Simulation summary

Formula & Space group & System & Theory & Remark & Result & expt. \\
\hline
orthorhombic Lu2Zn3Si & Fmmm, orthorhombic & fixed Sc2Zn3Si cell & HSE06 hybrid DFT & - & density of states within about 0.4 eV of the Fermi level 0.388 states/eV per atom & - \\
monoclinic ordered MgFe5As1.5P0.5 & C2, monoclinic & - & DFT (PBEsol) & - & density of states within about 0.4 eV of the Fermi level 0.978 states/eV per atom; spin polarisation near the Fermi level -41.32 %; largest spin moment on one atom 2.348 μB & - \\
monoclinic Mn16PbGe & C2/m, monoclinic & - & r2SCAN-L & - & density of states within about 0.4 eV of the Fermi level 1.196 states/eV per atom & - \\
Zr3O & P-31c & - & MS-B86bl & - & density of states within about 0.4 eV of the Fermi level 0.527 states/eV per atom & - \\
monoclinic Ag5Te2Se & C2/c, monoclinic & (001) plane strained biaxially by +2.4% & DFT-LDA & doubtful: the average over energy may be far from the value at the Fermi level itself, and can even change the other way & density of states within about 0.4 eV of the Fermi level 0.408 states/eV per atom & - \\
trigonal HfMo3Se2Te6 & P3m1, trigonal & - & LAK & - & density of states within about 0.4 eV of the Fermi level 0.209 states/eV per atom & - \\
tetragonal Mn2RuGa & P4/mmm, tetragonal & - & PBEsol+SOC & - & density of states within about 0.4 eV of the Fermi level 0.726 states/eV per atom; largest spin moment on one atom 3.077 μB; largest orbital moment on one atom, in size 0.021 μB & - \\
Ta5WNb6 & Immm & - & DFT (PBEsol) & - & density of states within about 0.4 eV of the Fermi level 1.272 states/eV per atom; shear modulus (Hill average) 57.46 GPa; Young's modulus (Hill average) 157.5 GPa; Poisson's ratio (Hill average) 0.371; longitudinal speed of sound in a polycrystal 4.623 km/s; transverse speed of sound in a polycrystal 2.095 km/s & - \\
tetragonal Ni6CoSi7 & P4/mmm, tetragonal & (100) plane strained biaxially by -1.5% & vdW-DF2 & - & density of states within about 0.4 eV of the Fermi level 0.368 states/eV per atom & - \\
monoclinic La4FeCuCo2Ge8 & Cm, monoclinic & at 2.5 GPa & r2SCAN+rVV10+SOC & - & density of states within about 0.4 eV of the Fermi level 0.501 states/eV per atom & - \\
Ta2TiWCo8 & P-4m2 & at 8 GPa & DFT-LDA & - & density of states within about 0.4 eV of the Fermi level 1.540 states/eV per atom; largest spin moment on one atom 0.000 μB & - \\
tetragonal Mo5Si3 & I4/mcm & +1.5% uniaxial strain along [110] & DFT (PBEsol) & - & density of states within about 0.4 eV of the Fermi level 0.653 states/eV per atom; energy relative to the unstrained cell 3.499 meV/atom; uniaxial stress, positive in tension 5.355 GPa & - \\
hexagonal ordered TaW0.5Mo0.5Se4 & P-6m2, hexagonal & +1.6% axial strain in the [11-20] direction & LAK & - & density of states within about 0.4 eV of the Fermi level 0.338 states/eV per atom & - \\
TiB12 & Fm-3m & on the lattice of HfB12 & HSE06 hybrid DFT & - & density of states within about 0.4 eV of the Fermi level 0.110 states/eV per atom & - \\
orthorhombic W4Ta3ReSn4 & Amm2, orthorhombic & - & SG4 & - & density of states within about 0.4 eV of the Fermi level 0.554 states/eV per atom & - \\
CoCuO4 & I41md & at 12 GPa & DFT (PBEsol) & - & density of states within about 0.4 eV of the Fermi level 0.667 states/eV per atom; spin polarisation near the Fermi level -14.91 %; largest spin moment on one atom 0.847 μB & - \\
Rb3NiO2 & P42/mnm & spins alternating (001) planes & DFT (PBEsol) & - & density of states within about 0.4 eV of the Fermi level 0.471 states/eV per atom; largest spin moment on one atom 0.777 μB; energy relative to the ferromagnetic start 5.17 meV per Ni atom & - \\
monoclinic NiWSe4 & P2/c, monoclinic & -0.75% axial strain in the [100] direction & HSE06 hybrid DFT & - & density of states within about 0.4 eV of the Fermi level 0.470 states/eV per atom & - \\
orthorhombic Co5Al6 & Immm, orthorhombic & -0.8% axial strain in the [100] direction & DFT-LDA & - & density of states within about 0.4 eV of the Fermi level 0.477 states/eV per atom & - \\
GaB2N3 & P-6m2 & on the lattice of AlB2N3 & r2SCAN+rVV10 & - & density of states within about 0.4 eV of the Fermi level 0.170 states/eV per atom & - \\
orthorhombic MnFe8Ni3 & Pmmm, orthorhombic & at 7.5 GPa & r2SCAN meta-GGA & - & density of states within about 0.4 eV of the Fermi level 0.637 states/eV per atom; spin polarisation near the Fermi level -54.62 %; largest spin moment on one atom 3.434 μB & - \\
trigonal ordered ZrS0.5Se1.25Te0.25 & P3m1, trigonal & - & SOGGA & - & density of states within about 0.4 eV of the Fermi level 0.212 states/eV per atom & - \\
tetragonal VNbTaO6 & P4_2nm, tetragonal & FM state & optPBE-vdW & - & density of states within about 0.4 eV of the Fermi level 0.363 states/eV per atom; spin polarisation near the Fermi level 47.20 %; largest spin moment on one atom 2.216 μB & - \\
tetragonal lithium iron(III) oxide (LiFeO2) & I4_1/amd, tetragonal & ↑↑ spin arrangement & DFT-LDA & - & density of states within about 0.4 eV of the Fermi level 0.686 states/eV per atom; spin polarisation near the Fermi level -52.42 %; largest spin moment on one atom 2.277 μB & LiFeO2 (tetragonal, I41/amd): ordered moment 4.5 μB (for Fe, 77 K) \\
hexagonal U2Ru3Al & P6_3/mmc, hexagonal & - & DFT (PBEsol) & - & density of states within about 0.4 eV of the Fermi level 1.656 states/eV per atom & - \\
monoclinic La8Sb3As2S3 & C2/m, monoclinic & +1% axial strain in the [001] direction & optB88-vdW & - & density of states within about 0.4 eV of the Fermi level 0.402 states/eV per atom & - \\
monoclinic ordered NbV3Si0.5Ge1.5 & C2, monoclinic & - & r2SCAN meta-GGA & - & density of states within about 0.4 eV of the Fermi level 0.852 states/eV per atom & - \\
VMn3Te8 & R-3m & - & r2SCAN+rVV10 & - & density of states within about 0.4 eV of the Fermi level 0.409 states/eV per atom; spin polarisation near the Fermi level 59.06 %; largest spin moment on one atom 3.518 μB & - \\
orthorhombic Hf2TiVO8 & Pmm2, orthorhombic & at 4.5 GPa & r2SCAN meta-GGA & - & density of states within about 0.4 eV of the Fermi level 0.133 states/eV per atom; spin polarisation near the Fermi level 98.22 %; largest spin moment on one atom 1.016 μB & - \\
Sn3Si3C4Ge2 & Pmm2 & - & r2SCAN meta-GGA & - & density of states within about 0.4 eV of the Fermi level 0.131 states/eV per atom & - \\
orthorhombic CrIn2Se2S2 & Imma, orthorhombic & FM state & DFT (PBEsol) & - & density of states within about 0.4 eV of the Fermi level 0.343 states/eV per atom; spin polarisation near the Fermi level -8.46 %; largest spin moment on one atom 2.824 μB & - \\
monoclinic Zn3Hg3Se5Te & C2/m, monoclinic & - & r2SCAN meta-GGA & - & density of states within about 0.4 eV of the Fermi level 0.250 states/eV per atom & - \\